DFT results

We ran PBEsol on Ta3NbCo8Ga4 (Pm-3m, cubic) (no spin) and found that its volume is 12.6 Å³ per atom.